Calculations on a surface Ru atom (bonded to H and 9 Ru, and to O of the adsorbate; level with the adsorbate-free surface's top heavy atom) beside intact adsorbed O3 on 1 ML H(fcc)/Ru(0001) (at a coverage of 0.99/nm²) with r²SCAN ΔSCF on r²SCAN+rVV10 geometries (remark: at best metastable, as a reacted form is lower; a bond of the surface opens) yield a core-level Ru 3d5/2 binding energy (from the Fermi level, calibrated to one measured line) of 280.08 eV, a core-level Ru 3d5/2 binding-energy shift (relative to the substrate's own line) of 0.08 eV, an initial-state part of the Ru 3d5/2 shift (relative to the substrate's own line) of 0.12 eV and a final-state (screening) part of the Ru 3d5/2 shift (relative to the substrate's own line) of -0.04 eV. With r²SCAN ΔSCF on r²SCAN+rVV10 geometries, we obtain for a surface Ru atom (bonded to H, 6 Al and 4 Ru; level with the adsorbate-free surface's top heavy atom; one of 2 alike) beside reacted SiH3(NMe2) (split into C2H7NSi (on Al and Ru) and 2 × H (on Ru)) on pristine RuAl (110) facet (at a coverage of 1.00/nm²) (remark: its lab check passed, but had no case like this; its calibration, in a metal, may not carry over; other products may be lower) a core-level Ru 3d5/2 binding energy (from the Fermi level, calibrated to one measured line) of 278.65 eV.